GeSi$_3$(100) slab in P$\bar{4}$m2, H-terminated 9.7 Å slab by HSEsol → computed band gap E$_g$ 1.61 eV
ZrAgZn$_2$(110) slab in Fm$\bar{3}$m, 11.3 Å thick film by HSE06 hybrid DFT → computed band gap E$_g$ 0.00 eV